{"formula": "YLuNi2Sb2", "sg": "P-4m2, tetragonal", "case": "1 + 1 superlattice", "xc": "DFT (PBEsol)", "remark": "doubtful: the gap is so narrow that the bands may be inverted", "hole eff. mass (directional harmonic avg.) [m_0]": 0.247}